Simulation summary

a Si dangling bond (backed by two Si and one Ge) with added OH near the interface of HfO2/SiO2 on Si0.75Ge0.25(001) strained to Si (0.5 Å from interface 1 into the Si0.75Ge0.25, whose upper (001) face abuts SiO2) was studied in DFT (r2SCAN) (remark: one site in one model; the site was built around H, so may be tight; a lower structure may be missing; not checked against measurements), where its passivation reaction energy (negative if exothermic) exchanging atoms with O2 molecules and H2 molecules (Fermi level at mid-gap of Si0.75Ge0.25) equals -4.29 eV and its passivation reaction energy (negative if exothermic) from H2O, releasing 1/2 H2 (Fermi level at mid-gap of Si0.75Ge0.25) equals -1.80 eV.